Computed values

| crystal | symmetry | system | functional | N(E) within ~0.4 eV of EF [states/eV per atom] |
|---|---|---|---|---|
| Pt2Si | I4/mmm | neutral Pt-on-Si antisite, 24-atom cell | PBE | 0.404 |